Simulation summary

Q: What does PBEsol give for B4P3N in P63mc?
A: The ΔEf is -0.39 eV per atom.

Task: estimate the LAK result for BiAg6SbSe6 in R3, No. 146 (remark: doubtful: it includes the strain energy of another functional's geometry).
Answer: ΔEf -0.23 eV per atom

Task: estimate the PBEsol result for beta-MgPd3 in Pm-3m.
Answer: ΔEf -0.45 eV per atom

Q: What does SCAN give for Al2PAs in Pmn2_1, No. 31 (remark: doubtful: it includes the strain energy of another functional's geometry)?
A: The ΔEf is -0.68 eV per atom.

Task: estimate the LDA result for Pt3IrSi4 in Cm (remark: doubtful: it includes the strain energy of another functional's geometry).
Answer: ΔEf -0.77 eV per atom

Task: estimate the r²SCAN+rVV10 result for Te4S5 in P1, No. 1.
Answer: ΔEf -0.01 eV per atom

Q: What does MACE-MPA-0+D3(BJ) (machine-learned potential) give for Al2CS in P3m1?
A: The ΔEf is -0.58 eV per atom.

Task: estimate the PBE+D3(BJ) result for ZrHf2S4Se2 in C2/m, No. 12.
Answer: ΔEf -1.57 eV per atom

Q: What does LDA give for Nb3TaC4 in Pm-3m, No. 221?
A: The ΔEf is -0.67 eV per atom.

Task: estimate the PET-MAD-S 1.6+D3(BJ) (machine-learned potential) result for ZnGeBr6 in R3, No. 146.
Answer: ΔEf -0.91 eV per atom

Q: What does r2SCAN give for Hg2Pr in P6/mmm, No. 191 (remark: not the ground state; doubtful: it includes the strain energy of another functional's geometry)?
A: The ΔEf is -0.67 eV per atom.

Q: What does PET-OMat-S (machine-learned potential) give for MnFe2Si in Fm-3m?
A: The ΔEf is -0.36 eV per atom.

Task: estimate the PBEsol result for CoCr in P4/mmm, No. 123.
Answer: ΔEf 0.00 eV per atom

Q: What does SevenNet-0 (machine-learned potential) give for HfZrMo4 in F-43m?
A: The ΔEf is -0.26 eV per atom.

Q: What does PBE+D2 give for Cu2InAlO4 in P2/m (remark: doubtful: it includes the strain energy of another functional's geometry)?
A: The ΔEf is -1.57 eV per atom.

Q: What does PBEsol give for Ti2ZrHfO8 in Pm, No. 6?
A: The ΔEf is -3.19 eV per atom.